Crystal, System, Method, Remark, Result
interstitial H near the Si(001)/Si₃N₄ interface, "depth of 1.5 Å in amorphous Si₃N₄ from interface 1, 1 N neighbor(s) in charge state +1, 1 Si neighbor(s) in charge state -1", TASK, one site in one model; the same calculation in HSE06 missed its lab check, transition level above valence band of Si (+1/-1) 0.66 eV
interstitial H near the Si(110)/SiO₂ interface, "bonded to 2 Si (charge +1) or 1 Si (charge -1), 1.5 Å into Si from interface 1", HISS, one site in one model; one charge is only metastable; the same calculation in HSE06 missed its lab check, transition level above valence band of Si (+1/0) 1.52 eV
an N vacancy near the interface of Si4O5N2 on Si(001), "4.1 Å into the amorphous Si4O5N2 from interface 1, at a site bonded to 3 Si", HISS, one site in one model; a metastable level in HSE06; the defect moves or rebonds away from this site; the same calculation in HSE06 missed its lab check, transition level above valence band of Si (0/-1) 1.07 eV
O vacancy near the interface of HfO₂/SiO₂ on Si(110), "1.6 Å into the amorphous SiO2 from interface 2, the first interface of SiO2 with HfO2, at a site bonded to 2 Si", r2SCAN, one site in one model; a metastable level in HSE06; not converged with the cell's size; the same calculation in HSE06 missed its lab check, transition level above valence band of Si (+2/+1) 0.16 eV
missing O atom near the interface of a HfO₂ film on Si(001), "0.3 Å into the amorphous HfO2 from interface 1, the upper (001) face of Si against HfO2", r2SCAN, one site in one model; one charge is only metastable; the defect moves or rebonds away from this site; a nearby site is lower; the same calculation in HSE06 missed its lab check, transition level above valence band of Si (+1/0) -0.45 eV
missing O atom near the interface of an Al₂O₃ film on Si(001), "defect 5.4 Å deep in amorphous Al₂O₃ from its interface (no. 1) with the top surface of (001)-oriented Si, at a site bound to 4 Al", r2SCAN, one site in one model; one charge is only metastable; not converged with the cell's size; a lower structure may be missing; the same calculation in HSE06 missed its lab check, transition level above valence band of Si (+2/+1) 1.84 eV; transition level above valence band of Si (+2/0) 1.43 eV
an N dangling bond (backed by two Si) near the interface of Si2N2O on Si(001), 3.2 Å into the amorphous Si2N2O from interface 2, HISS, one site in one model; the same calculation in HSE06 missed its lab check, transition level above valence band of Si (0/-1) 0.16 eV
O vacancy near the interface of Hf₀.₅Zr₀.₅O₂/SiO₂ on Si(001), "0.4 Å into the amorphous SiO2 from interface 3, the second interface of SiO2 with Hf0.5Zr0.5O2, at a site bonded to 1 Hf + 1 Si + 1 Zr", HISS, one site in one model; a metastable level in HSE06; not converged with the cell's size; the same calculation in HSE06 missed its lab check, transition level above valence band of Si (+2/+1) 1.08 eV